Simulation summary

1. ScBr2Cl (space group P1): HSE06+D3 energy of mixing from ScBr3 and ScCl3 in the R-3 structure 2.711 meV/atom